Formula  Space group  Case  Method  Remark  Result
Al vacancy on the Al-terminated (001) surface of Os$_2$Al$_3$-type Ru$_2$Al$_3$  -  ideal cut, lowest-energy termination  RPBE + transition-state theory with r2SCAN vibrations  the same calculation in r2SCAN missed its lab check on pure metals' adatoms; uses lower magnetic states in which it wasn't relaxed  log10 of the defect's own diffusion coefficient in cm²/s at 300 °C -13.7; log10 of the surface mass-transport diffusivity δD in cm³/s at 100 °C (stoichiometric crystal) -47.8; log10 of the surface mass-transport diffusivity δD in cm³/s at 300 °C (stoichiometric crystal) -34.3; log10 of the surface mass-transport diffusivity δD in cm³/s at 400 °C (stoichiometric crystal) -30.5
clean (10$\bar{1}$0) face of AlN  -  neutral Si atom on Al's site, 1.23 nm² cell  RPBE//r2SCAN+rVV10  r2SCAN+rVV10 missed its lab check  segregation energy from the sixth atomic layer to the top atomic layer (negative if favourable) -0.97 eV; segregation energy from the sixth atomic layer to the second atomic layer (negative if favourable) -1.21 eV; segregation energy from the sixth atomic layer to the third atomic layer (negative if favourable) -0.43 eV; segregation energy from the sixth atomic layer to the fourth atomic layer (negative if favourable) -0.40 eV
In-Ga-Zn oxide (amorphous, 2:2:1 metal atomic ratio)  -  Ga atom (bonded to 5 O at 1.87 to 2.08 Å), defect-free, quenched sample 5  r2SCAN with semicore states  such values missed their lab check; a learned potential made the glass  quadrupole coupling C_Q of ⁷¹Ga -28.2 MHz
gas-phase dissociative electron attachment e⁻ + Ir(C5Me5)(cod) → Ir(C5Me5)⁻ + cod  -  cod: 1,5-cyclooctadiene  B2GP-PLYP-D3(BJ)//ωB97X-D3(BJ)  not checked against measurements  thermochemical threshold energy at 0 K 4.76 eV
underdense amorphous InGaZnO$_4$ of density 5.53 g/cm³  -  In atom (bonded to 6 O; to 5 O without the defect; 2.56 Å from the defect) at interstitial H (charge -1; as a hydroxyl; nearest metals Ga at 2.4 Å, In at 2.6 Å, In at 2.7 Å, Ga at 2.7 Å and Ga at 2.9 Å)  HSE06 on r2SCAN geometries  such values missed their lab check, which had only other elements; a learned potential made the glass; metals trap two of the electrons, and in HSE06 such forms are almost never as stable as charge +1  quadrupole coupling C_Q of ¹¹⁵In 182 MHz
the gas-phase oxidative addition Ir(acac)(CO)2 + H2 → IrH2(acac)(CO)2  -  acac: acetylacetonate  transition-state theory with Eckart tunneling on ωB97M-V//ωB97X-D3(BJ)  this method missed its lab check on rates; may be far slower at low pressure  log10 of the rate constant in cm³ molecule⁻¹ s⁻¹ (100 °C, high-pressure limit) -25.1; log10 of the rate constant in cm³ molecule⁻¹ s⁻¹ (200 °C, high-pressure limit) -22.2; log10 of the rate constant in cm³ molecule⁻¹ s⁻¹ (300 °C, high-pressure limit) -20.3; log10 of the rate constant in cm³ molecule⁻¹ s⁻¹ (400 °C, high-pressure limit) -18.9
Cu  Fm-3m  cleavage through a sheet of Cr on Cu sites in the (111) plane, 4.52 Cr per nm² or 1 per 4 primitive cells of the plane, neutral cell, cut between atomic planes 2.06 Å apart  r²SCAN  not checked against measurements  change in the rigid work of separation per Cr atom (from the pure crystal's) -0.01 eV; peak traction (in rigid separation) 22.1 GPa; relative change in the peak traction (from the pure crystal's) -0.8 %
Mo (bcc) grain boundary (Σ3, twist, (110) plane) with Ag solute  -  one solute atom per 0.84 nm²  PBEsol  only its sign in r2SCAN was checked against measurements  Rice-Wang change in the work of separation per solute atom (negative if embrittling) (solute left where the cleavage finds it) -1.27 eV
MgO  Fm$\bar{3}$m  fluorine substitutional on oxygen paired with a nitrogen substitutional on oxygen, in its lowest form at each charge  HSE06  the supercell may bias an open shell's anisotropy; not checked against measurements  lowest principal value of the elastic dipole (positive if it expands the crystal) (charge +1, Fermi level at the valence band top) 3.3 eV; middle principal value of the elastic dipole (positive if it expands the crystal) (charge +1, Fermi level at the valence band top) 4.8 eV; highest principal value of the elastic dipole (positive if it expands the crystal) (charge +1, Fermi level at the valence band top) 7.7 eV
pristine ruthenium (0001) substrate  -  C atom (bonded to 3 H and C) of intact adsorbed butanal, coverage 0.99 per nm²  r2SCAN ΔSCF on r2SCAN+rVV10 geometries  not checked against measurements; the hole is probably overscreened in this small cell; a charge-transfer final state, so the main line may lie higher  core-level C 1s binding-energy shift (relative to C bonded to 3 H and C in gaseous butanal, after adding the adsorbate-free surface's work function) -0.81 eV; final-state (screening) part of the C 1s shift (relative to C bonded to 3 H and C in gaseous butanal, after adding the adsorbate-free surface's work function) -1.72 eV
In-Ga-Zn oxide (amorphous, 5:1:3 metal atomic ratio)  -  O atom (bonded to 1 In and 2 Ga at 1.85 to 2.20 Å), defect-free, quenched sample 2  r2SCAN with semicore states  such values missed their lab check; a learned potential made the glass  quadrupole coupling C_Q of ¹⁷O 4.88 MHz
bond scission of adsorbed CH$_3$CH$_2$CH$_2$CH$_3$ that gives CH$_3$CH$_2$CH$_2$CH$_2$* and H* on tungsten (110)  -  -  RPBE//rev-vdW-DF2  -  energy of the transition state relative to the gas-phase reactant 1.23 eV
alpha-Al$_2$O$_3$ (0001) bearing 15.3 bridging OH per nm², with 15.3 OH per nm² replaced by Cl  -  1.37 nm² cell  r2SCAN+rVV10  a rebuilt layer, which a real surface needn't reach  mean Bader charge before the modification (lifted surface Al bonded to 5 Cl of the added atoms) 2.60 e; mean Bader charge after the modification (lifted surface Al bonded to 5 Cl of the added atoms) 2.48 e
gaseous InO2  -  name: indium dioxide  ωB97X-D3(BJ)  -  harmonic wavenumber (mode 1 of 4 in ascending order) 161 cm-1; harmonic wavenumber (mode 2 of 4 in ascending order) 166 cm-1; harmonic wavenumber (mode 3 of 4 in ascending order) 595 cm-1; harmonic wavenumber (mode 4 of 4 in ascending order) 844 cm-1
H-covered 4H-SiC(0001) with bilayer steps, apart from the reacting sites  -  reaction SiH2Cl* + H* → SiH2* + HCl(g) (elimination from an adsorbed fragment; the group's Cl leaves with the other site's H) at an atom of a step's edge and the lower terrace's nearest (C-SiH2Cl and Si-H), 2.62 nm² cell  ωB97M-V//r2SCAN+rVV10  not checked against measurements; the reference surface relaxed to a lower form  reaction energy (to the separated products) 1.69 eV; reaction energy (to the adsorbed products, before desorption) 1.53 eV; desorption energy of the gaseous product 0.16 eV
hydrogenated amorphous silicon carbonitride (SiCN:H) with 39% H (modelled as Si36N22C28H54)  -  reaction Si-CH3 + HF → Si-F + CH4 of one molecule with one Si-CH3 bond, at one 1.85 Å bond picked for a low product, with the attacked Si bonded to 2 N and 2 C, and the leaving C to 3 H and 1 Si at angles of 108°, 110° and 114° to the bond, in the product  r2SCAN+rVV10  the glass is a bond-switching model  distance from the attacked Si to the molecule's F 1.62 Å
amorphous In$_2$O$_3$  -  In atom (bonded to 5 O at 2.10 to 2.20 Å), defect-free, quenched sample 1  r2SCAN with semicore states  such values missed their lab check, which had only other elements; a learned potential made the glass  quadrupole coupling C_Q of ¹¹⁵In 199 MHz
RuH$_2$* → RuH* + H* on Ru/Si-terminated RuSi(110) with the CsCl structure  -  -  r2SCAN+rVV10//rev-vdW-DF2  this method puts whole depositions too far uphill  reaction energy (each species adsorbed separately) 0.43 eV
amorphous In-Zn-O with In:Zn = 1:2  -  O atom (bonded to 4 Zn; 3.05 Å from the defect) at an O vacancy holding two H (charge 0; as two H on metals; the missing O was bonded to 4 In; nearest metals In at 2.3 Å, In at 2.6 Å, In at 2.6 Å, In at 2.8 Å and Zn at 3.0 Å)  LAK on r2SCAN geometries  such values missed their lab check; a learned potential made the glass  quadrupole coupling C_Q of ¹⁷O 2.64 MHz
formation of CH$_3$CCH$_3$* and an adsorbed hydrogen atom from CH$_3$CHCH$_3$* on silicon-terminated C49-type TiSi$_2$(021) (Miller indices for a < c < b)  -  -  optB88-vdW//rev-vdW-DF2  the same calculation in rev-vdW-DF2 missed its lab check; the saddle has no imaginary mode on a rigid slab  activation barrier from the adsorbed reactant 1.07 eV
C dangling bond (three Si back bonds) near the interface of SiO$_2$ with the polar faces of 4H-SiC  -  0.8 Å into the 4H-SiC from interface 2, the C face, (000-1), of 4H-SiC against SiO2, total charge 0, reaction: C-H + H′2 → C-H′ + HH′  r²SCAN  one path at one site in one model; the same calculation in HSE06 missed its lab check  forward barrier 3.39 eV; reverse barrier 3.32 eV; reaction energy (final less initial state) 0.06 eV
bare Pt(111)  -  MoCl5 adsorbed on a full inhibitor layer of aniline (bound by aniline → aniline*; 1.8 per nm²), less one molecule per cell,, 1.67 nm² cell  transition-state theory on r2SCAN+rVV10  not checked against measurements; with estimated vibrations  Arrhenius activation energy of molecular desorption (400 °C) 3.72 eV; log10 of the prefactor of molecular desorption in s⁻¹ (400 °C) 18.2; log10 of the rate constant of molecular desorption in s⁻¹ (250 °C) -17.7; log10 of the rate constant of molecular desorption in s⁻¹ (400 °C) -9.7; log10 of the rate constant of molecular desorption in s⁻¹ (550 °C) -4.6
diamond cubic Si  Fd-3m  In on Si's site, charge 0, spin 1/2, about Cs symmetry, nucleus: Si with 4 Si at 2.34 to 2.36 Å, 6.16 Å from the atom with the most spin  HSE06  the cell is far too small for this state  net spin on the atom (in its Voronoi cell) 0.019 electrons; net p spin on the atom (in its PAW sphere) 0.009 electrons; net d spin on the atom (in its PAW sphere) 0.001 electrons
beta-Si3N4  P63/m  Si on N's site next to a vacancy of N, on the N site with 3 Si neighbours at a mean 1.74 Å and the N site with 3 Si neighbours at a mean 1.74 Å, net spin 0 μB at charge -2 and 1 μB at charge -3  HISS  this method missed its lab check  transition level above valence band (-2/-3) 6.15 eV; transition level below conduction band (-2/-3) 0.47 eV